## Nb$_4$TaC$_5$ (R$\bar{3}$m), neutral vacant C site (site 2 of 3), relative to the pure elements, supercell of 40 atoms
HSE06 results
remark: doubtful: it includes the strain energy of another functional's geometry
formation energy E$_f$: 0.24 eV

## SnIn$_2$MgAs$_4$ (I$\bar{4}$2m), Ge-on-In substitution, 1 in every 10 substituted
HSE06 results
substitution energy E$_{sub}$: 1.30 eV

## SbAsO$_3$, neutral As on the Sb site in a sheet, relative to the pure elements, supercell of 30 atoms
LDA results
remark: doubtful: it includes the strain energy of another functional's geometry
formation energy E$_f$: 0.26 eV

## FeNb$_2$ (I4/mmm)
r²SCAN+rVV10 results
net magnetic moment μ: 0.28 μ_B/atom

## Al$_6$NiCo(11$\bar{2}$0) surface (R3m), 6.9 Å slab
r²SCAN results
work function φ: 4.15 eV

## FeMnGe (Pmmn)
mBEEF results
average DOS within approximately ±0.2 eV of the Fermi level: 0.490 states/eV per atom
spin polarization around the Fermi energy: -39.97 %
maximum atom-resolved spin moment: 3.386 μ_B

## Mn$_5$MoV$_4$(110) surface (P4/mmm), 4.0 Å slab
HISS results
work function φ: 4.59 eV

## Pd4NiCuSn2 (Pmmm), Zn substituting for Ni, 1 in 4
r²SCAN results
average DOS within approximately ±0.4 eV of the Fermi level: 0.432 states/eV per atom

## Nb$_2$CaSrO$_6$(100) surface (I$\bar{4}$2m), 5.6 Å slab
HSE12s results
remark: doubtful: it includes the strain energy of another functional's geometry
surface energy σ: 1.28 J m⁻²

## SnCdCu$_2$S$_3$Se (Cm)
r²SCAN results
calculated largest gap near E$_F$: 0.351 eV
calculated E$_{LUMO}$ − E$_{HOMO}$: 0.232 eV

## In$_3$SeF$_7$, 2D sheet
HSE06 results
remark: doubtful
valence band maximum below the vacuum level: 8.32 eV

## UBaSi$_2$O$_8$ (Cmcm), neutral H interstitial, calculated in a cell of 24 atoms
HSE06 results
remark: doubtful: differences from other cells or methods may come from unequal k-meshes, smearings or other settings
maximum atom-resolved spin moment: 0.664 μ_B

## ZnCuPt$_2$ (P4/mmm), Li-on-Cu substitution, 1 in every 8 substituted
r²SCAN results
a: 3.971 Å
length of lattice vector c: 3.493 Å
doped-site bond distance d$_{avg}$, averaged over the 12 nearest neighbours: 2.695 Å
change in cell volume per atom: -0.176 %

## ZnEuSbF(101) surface (P4/nmm), 7.7 Å slab
r²SCAN results
maximum atom-resolved spin moment: 6.574 μ_B

## W$_2$V$_2$B$_3$C (Cm)
r²SCAN results
remark: doubtful: the cell and its end members may not have kept one structure
mixing energy relative to VWB$_2$ and VWC$_2$ in the Amm2 structure: 137.0 meV per atom

## Ga$_2$InN$_2$As (P3m1), neutral vacant Ga site (next to 4 N), calculated in a cell of 48 atoms
r²SCAN results
average nearest-neighbor outward relaxation at the defect site: 0.395 Å
maximum host-atom displacement Δr$_{max}$: 0.755 Å